DFT-HSE06 predicts that a pair made of a N interstitial and a N interstitial in wurtzite aluminium nitride (charge +1, spin 1/2, about C1 symmetry, nucleus: Al with 4 N at 1.87 to 1.88 Å, 2.66 Å from the atom with the most spin) (remark: the isotropic part lacks core polarization) has a ²⁷Al isotropic hyperfine coupling constant of 15.5 MHz and a ²⁷Al dipolar hyperfine coupling b (A_∥ = a_iso + 2b) of 1.82 MHz.